DFT results

[r2SCAN] (010) TiAg2Cu3Al4 surface (space group Cm), 4.1 Å thick film: surface energy γ = 1.16 J/m²
[LDA] (001) LaScIn surface (space group P4/nmm), 7.8 Å thick film (remark: doubtful: it includes the strain energy of another functional's geometry): surface energy γ = 0.69 J/m²
[LDA] (10-10) Ni2Zn2Ge surface (space group P-3m1), 3.4 Å thick film (remark: doubtful: it includes the strain energy of another functional's geometry): surface energy γ = 2.02 J/m²
[r2SCAN] (110) Rh5Pt3 surface (space group P4/mmm), 7.7 Å thick film: surface energy γ = 2.41 J/m²